DFT results

Formula, Symmetry, Case, Theory, Result
chalcopyrite lithium aluminum telluride, -, -, AM05, atomic volume 30.1 Å³/atom
cubic MgHfF₆, "Fm-3m, No. 225", -, LDA, ν (Hill average) 0.301; longitudinal wave velocity of the polycrystalline aggregate 5.802 km/s; transverse acoustic velocity vT in polycrystalline form 3.094 km/s; Debye temperature derived from elastic moduli 416.2 K
rhombohedral NiZrO₃, "R-3, No. 148", -, GGA-PBEsol, Hill shear modulus 60.65 GPa; isotropic Young's modulus in the Voigt–Reuss–Hill (VRH) scheme 163.1 GPa; C11 280.7 GPa; C12 182.2 GPa; C13 112.4 GPa; C33 229.2 GPa
tetragonal Sc₂TiNbGe₂, "P-4m2, No. 115", -, r²SCAN, E_f -0.78 eV atom⁻¹
monoclinic lanthanum yttrium oxide, "P2₁/m, No. 11", -, GGA-PBEsol, atomic volume 18.2 Å³/atom
tetragonal LuAg₂GaS₄, "I-4, No. 82", -, r²SCAN+D3(BJ)-ATM, atomic volume 23.3 Å³/atom
Al3BNP3, Cm, at 4 GPa, HSE, lowest q = 0 optical phonon frequency ν_opt (minus sign if imaginary) 108.3 cm^-1
BaAs, P-6m2, -, LDA, E_f -1.03 eV atom⁻¹